Calculated properties

| formula | space group | system | theory | result |
|---|---|---|---|---|
| CuBa2O3 | Immm | - | PBEsol+DMFT | maximum dynamically screened moment of a d shell in the paramagnetic state 0.051 μB; largest instantaneous d-electron local moment 0.682 μB; mass enhancement factor 1.185 |
| Pd3Rh2 | I4/mmm | on the lattice of Rh2Ni3 | PBEsol+DMFT | maximum dynamically screened moment of a d shell in the paramagnetic state 0.169 μB; largest instantaneous d-electron local moment 1.270 μB; mass enhancement factor 1.199 |
| Ni3S | Cmcm | - | PBEsol+DMFT | maximum dynamically screened moment of a d shell in the paramagnetic state 0.199 μB; largest instantaneous d-electron local moment 0.999 μB; mass enhancement factor 1.769 |
| CrMn2Ga | Fm-3m | +2.4% biaxial strain in the (001) plane, other dimensions held | PBEsol+DMFT | maximum dynamically screened moment of a d shell in the paramagnetic state 4.035 μB; largest instantaneous d-electron local moment 4.185 μB |